DFT results

| Compound | Symmetry | System | Method | Remark | γ_surf [J m⁻²] | lab value |
|---|---|---|---|---|---|---|
| Gd2MgGeO6 | P21/c, no. 14 | (11-2) face | r2SCAN | - | 1.40 | - |
| Fe2TaGa | Fm-3m, no. 225 | (331) face, NM calculation | r2SCAN+rVV10 | - | 3.63 | - |
| Sc4Si3 | I-43d | (310) surface | r2SCAN | - | 1.54 | - |
| Bi20Se3 | P-3m1, no. 164 | (0001) face | r2SCAN+D4 | - | 0.22 | - |
| Na2Li2Sr2CaSi2N6 | Cm, no. 8 | (001) face | r2SCAN | may be polar | 0.92 | - |
| Cs4AsCl3 | P21, no. 4 | (010) face | r2SCAN+rVV10 | may be polar | 0.20 | - |
| ordered In0.5Al0.5P | Pna21, no. 33 | (120) face | r2SCAN | - | 0.77 | - |
| ε-InSe | - | (11-24) face | r2SCAN+rVV10 | - | 0.71 | - |
| Cu3BSe3 | Pnma | (110) surface | r2SCAN+rVV10 | - | 0.40 | - |
| pyrochlore La2Hf2O7 | - | (331) face | r2SCAN | may be polar | 1.42 | - |
| Ca4TaO4 | P4/nmm | (001) surface | r2SCAN | - | 0.72 | - |
| K2MgSe2 | Ibam, no. 72 | (010) face | r2SCAN+rVV10 | - | 0.28 | - |
| MoGaB | Cmcm | (010) surface | r2SCAN | - | 1.55 | - |
| Zr8Sn15TcO47F | P1, no. 1 | (1-11) face | r2SCAN | - | 1.17 | - |
| Mg11Zn4ScS16 | I4/mmm, no. 139 | (310) face | PBEsol | - | 0.64 | - |
| W2Co3Ge | P63/mmc, no. 194 | (20-23) face, NM calculation | PBEsol | - | 3.04 | - |
| Li12Mg3Hf2Zr7N18 | Cm | (010) surface | r2SCAN | - | 1.67 | - |
| Li2Ga2SiTe2S4 | I-42d, no. 122 | (110) face | r2SCAN | - | 0.44 | - |
| Mg4Ir7As6 | Im-3m, no. 229 | (110) face | r2SCAN | - | 1.17 | - |
| TbCu4Ag | F-43m | (210) surface | r2SCAN | - | 1.62 | - |
| Ca3Ag8PtV16O48 | P4, no. 75 | (001) face | r2SCAN | perhaps lowered by a distortion | 0.77 | - |
| TaW2Mo | C2/m, no. 12 | (20-1) face | r2SCAN | - | 3.61 | - |
| Ti2GaN | Cmcm | (010) surface | r2SCAN | - | 1.33 | - |
| SiC | Pa-3 | (111) surface | r2SCAN | may be polar | 1.99 | SiC (hexagonal, P63mc): mean surface energy = 3 J/m² |
| Na4HgTe2 | P4/mmm, no. 123 | (112) face | r2SCAN+rVV10 | - | 0.35 | - |
| K2Sr3Ti4O11F2 | I4/mmm, no. 139 | (001) face | r2SCAN+rVV10 | - | 0.28 | - |
| CdTe | - | (100) face | r2SCAN+rVV10 | - | 0.44 | - |
| Nb7S2 | I4/mmm, no. 139 | (001) face | r2SCAN+D4 | - | 0.27 | - |
| KBaCuTeO6 | Imm2, no. 44 | (010) face | r2SCAN+rVV10 | - | 0.55 | - |
| Mg9Zn3As4Te6 | P3m1, no. 156 | (10-10) face | r2SCAN+rVV10 | - | 0.70 | - |
| Nb9B2N8 | P-6m2, no. 187 | (10-10) face | r2SCAN | - | 2.77 | - |
| Zn3In2GaAs3Te3 | Pmm2, no. 25 | (001) face | r2SCAN+rVV10 | - | 0.69 | - |